Computed values

## Ru2CoNi [Pmmm]
GGA-PBE results
remark: doubtful: it includes the strain energy of another functional's geometry
E_form: 0.19 eV per atom

## SnGe2S2O4 [No. 1]
MACE-MPA-0+D3(BJ) (machine-learned potential) results
E_form: -1.26 eV per atom

## GePb3C3Sn [No. 156]
PET-OMAD-S (machine-learned potential) results
E_form: 1.16 eV per atom

## MnCoP [No. 189]
r²SCAN results
remark: doubtful: it includes the strain energy of another functional's geometry
E_form: -0.62 eV per atom

## HfZr2TiN2 [No. 38]
PET-OMAD-S (machine-learned potential) results
E_form: -1.42 eV per atom

## BaSi6 [No. 63]
GGA-PBE results
remark: doubtful: it includes the strain energy of another functional's geometry
E_form: -0.10 eV per atom

## ZnSnPAs [No. 9]
GGA-PBE results
E_form: -0.20 eV per atom

## TiMoS4 [No. 8]
DFT-LDA results
remark: doubtful: it includes the strain energy of another functional's geometry
E_form: -1.15 eV per atom

## Mg3Cd3SeTe5 [No. 8]
GGA-PBEsol results
E_form: -0.64 eV per atom

## Be2Zn2Se3Te [Pmm2]
r²SCAN+D3(BJ) results
E_form: -0.74 eV per atom

## FeTaSe4 [No. 8], 2D sheet, 1 layer
r²SCAN+rVV10 results
E_form: -0.47 eV per atom

## Ni2AsI [No. 187]
GGA-PBE results
E_form: 0.01 eV per atom

## WTiMoS6 [No. 8]
optB88-vdW results
remark: doubtful: it includes the strain energy of another functional's geometry
E_form: -1.14 eV per atom

## Fe2NiPt5 [I4/mmm]
PET-OMat-S (machine-learned potential) results
E_form: -0.21 eV per atom

## Ga3As2Sb [No. 156]
AM05 results
remark: doubtful: it includes the strain energy of another functional's geometry
E_form: -0.25 eV per atom

## Ge4STeSe2 [No. 6]
rVV10 results
E_form: -0.24 eV per atom

## Be2Cd2HgTe5 [No. 160]
PBE+D3(BJ) results
remark: doubtful: it includes the strain energy of another functional's geometry
E_form: -0.09 eV per atom

## WMo3Te3S2Se3 [No. 6]
r²SCAN+rVV10 results
E_form: -0.59 eV per atom

## PdSeS [No. 29]
SCAN results
remark: doubtful: it includes the strain energy of another functional's geometry
E_form: -0.33 eV per atom

## Na4ZnCdS4 [I222]
GGA-PBEsol results
E_form: -0.93 eV per atom

## Zr2NbN3 [No. 164]
GGA-PBE results
E_form: -1.51 eV per atom

## cubic KBH4 [F-43m]
r²SCAN results
remark: doubtful: it includes the strain energy of another functional's geometry
E_form: -0.45 eV per atom
observed: formation enthalpy = -227 kJ/mol (cubic, 298 K)

## ordered MoS0.5Se1.5 [No. 10]
PET-MAD-S 1.6+D3(BJ) (machine-learned potential) results
E_form: -0.83 eV per atom

## Zr2S2SeTe [No. 6]
DFT-LDA results
remark: doubtful: it includes the strain energy of another functional's geometry
E_form: -1.39 eV per atom

## dinickel silicide [No. 189]
AM05 results
E_form: -0.67 eV per atom
observed: Ni2Si (anti-PbCl2 type, low-temperature form, Pnma): formation enthalpy = -132 kJ/mol (298 K)

## Ge2CO2 [No. 119], 2D sheet, 1 layer
r²SCAN+D3(BJ) results
E_form: -0.75 eV per atom

## InGaAl2Sb4 [No. 8]
GGA-PBEsol results
remark: doubtful: it includes the strain energy of another functional's geometry
E_form: -0.08 eV per atom

## clausthalite (lead selenide)
PET-MAD-S 1.6 (machine-learned potential) results
E_form: -0.69 eV per atom
observed: formation enthalpy = -103 kJ/mol (cubic)

## Ag4Pb2HfSnSe8 [No. 5]
GGA-PBEsol results
remark: doubtful: it includes the strain energy of another functional's geometry
E_form: -0.32 eV per atom

## elpasolite K2LiAlF6 [Fm-3m]
SevenNet-0 (machine-learned potential) results
E_form: -3.20 eV per atom

## Ga2HfZrP4F2 [No. 44]
r²SCAN+D3(BJ) results
E_form: -1.14 eV per atom

## PtBiTe [No. 198]
optB88-vdW results
remark: doubtful: it includes the strain energy of another functional's geometry
E_form: -0.29 eV per atom